Simulation summary

1. β-Ga2O3 (C2/m), vacancy of Ga, on the Ga site with 4 O neighbours at a mean 1.84 Å, net spin 2 μB at charge -1 and 1 μB at charge -2, in a metastable form at charge -1: HISS (remark: one charge is never the lowest (negative U); the host also self-traps holes; from an extrapolated curve; such barriers missed their lab check, and real ones can be far lower) height of the crossing point above the initial-state minimum in the configuration coordinate diagram, hole capture at q = -2 0.11 eV
2. Ru (P6₃/mmc, hexagonal), migration of a substitutional Ti impurity atom into a neighboring V_Ru, d = 2.64 Å, Δ(x, y, z) = (0.33, 0.67, 0.5) in fractional coordinates: r²SCAN + a wind-force scattering model (remark: this method missed its lab check; its sign is often wrong in transition metals) electron-wind parameter K = ρZ_wind for I ∥ jump vector, counted negative when the wind drives the atom along the electron flow 85 μΩ cm, electron-wind coefficient K = Z*_wind ρ for current along c (negative for a push along the electron flow) 75 μΩ cm, electromigration wind-force coefficient K, Z*_wind·ρ, current ⊥ c (negative when the force is along the electron flow) 104 μΩ cm